Simulation summary

crystal; space group; theory; E_f [eV per atom]
monoclinic Pd4Ni5; C2/m; r2SCAN; 0.0
monoclinic AuSrO2; C2/m; r2SCAN; -1.7
Cu4Te2SeS; I-42m; r²SCAN+rVV10; -0.1
hexagonal TaO2F; P6/mmm; r2SCAN; -3.2
cubic TaRuBa2O6; Fm-3m; r2SCAN; -2.7
Ti2Ta2C3; C2/m; r2SCAN; -0.9
triclinic Mg7Ge9O24; P1; r2SCAN; -2.2
monoclinic Sc2RaO4; P2_1; HSE06; -3.3
orthorhombic Cu2SiO3; Pnma; r2SCAN; -1.6
cubic AgCu2Hf3; Fd-3m; r2SCAN; 0.0
monoclinic Al5Mg3BiTe9; Pm; r²SCAN+rVV10; -0.6
monoclinic Mg7Bi2O10; P2_1; r²SCAN+U; -2.6
CdZn3Ga4Sb4Te4; R3m; r²SCAN+rVV10; -0.3
PbGe12Si11O46(O2); P1; r2SCAN; -2.2
LaScSe3; Pnma; r²SCAN+rVV10; -2.2
tetragonal SnCd6Hg3Li2Te4Se8; P-4; r²SCAN+rVV10; -0.6
orthorhombic ZnV2N; Cmcm; PBEsol; -0.8
orthorhombic IrRh5As3; Amm2; r2SCAN; -0.3
tetragonal Ni2MgH3; I4/mmm; r2SCAN; -0.2
orthorhombic NiCo2Nb2TiSi3; Pnma; r2SCAN; -0.7
cubic BeMn; Pm-3m; r2SCAN; -0.1
hexagonal BaLiP; P6_3/mmc; r2SCAN; -1.1
tetragonal Zn3Rh4W; P4/mmm; r2SCAN; -0.4
Rb5Ti8O18; Pm; r2SCAN; -3.0